Calculated properties

crystal, space group, system, theory, result
monoclinic In5GaNAs5, Cm, -1.5% [001] uniaxial strain, DFT-PBEsol, strain energy E_s 0.963 meV atom⁻¹; uniaxial stress (tension positive) -0.790 GPa
cubic CsHgBr3, Pm-3m, -3% [111] uniaxial strain, WC, strain energy E_s 2.109 meV atom⁻¹; uniaxial stress (tension positive) -0.660 GPa
orthorhombic In2GaP3, Imm2, "uniaxial [001] strain of -2.4%, laterally clamped", PET-OMat-S (machine-learned potential), strain energy E_s 4.256 meV atom⁻¹; uniaxial stress (tension positive) -2.341 GPa
orthorhombic Ga3As2Sb, Imm2, "(001) biaxial strain, ε = -1.5%", PET-OMat-S (machine-learned potential), strain energy E_s 3.517 meV atom⁻¹; average in-plane stress (σ_xx + σ_yy)/2 (tensile > 0) -1.467 GPa